Calculated properties

## Dy4PdGa12 in No. 229
r2SCAN results
Dy 5d electron count per atom (filled states): 2.4
Dy 5d-band center vs. E<sub>F</sub> (occupied states): -2.81 eV
Pd 4d electron count per atom (filled states): 9.2
Pd 4d-band center vs. E<sub>F</sub> (occupied states): -3.97 eV
Ga 4s electron count per atom (filled states): 1.1
Ga 4s-band center vs. E<sub>F</sub> (occupied states): -6.45 eV